## Ag2CdGeSe3Te (Cm), -0.5% uniaxial strain along [100]
DFT-PBEsol results
strain energy E_s: 0.119 meV per atom
uniaxial tensile stress (negative in compression): -0.223 GPa

## Pd6CoFe (P4/mmm), -2.25% biaxial strain in the (001) plane, other dimensions held
rVV10 results
strain energy E_s: 17.88 meV per atom
mean in-plane normal stress in the tension-positive convention: -9.059 GPa